Calculated properties

Task: estimate the WC result for CsRbSCl6 (P4/nmm) (remark: doubtful).
Answer: directionally averaged hole effective mass (harmonic mean) 2.404 m_e

Q: What does MACE-MPA-0 (machine-learned potential) give for LaGdO2S (P3m1)?
A: The atomic volume is 18.6 Å3/atom.

Task: estimate the WC result for Mn4Ga3Al (Pmmm).
Answer: total magnetic moment per atom 1.18 μB/atom

Task: estimate the DFT (PBE) result for MgCd4ZnTe6 (Cm) (-0.5% biaxial strain in the (001) plane).
Answer: average electron effective mass 0.08 m_e